Calculated properties

ordered Ta$_{0.5}$Nb$_{0.5}$N in Pmm2 (ordered, space group Pmm2, 33% unlike pairs) was studied in SevenNet-0 (machine-learned potential), where its energy difference ΔE with respect to the Pmm2 arrangement having 25% dissimilar-atom pairs equals -2.307 meV atom⁻¹.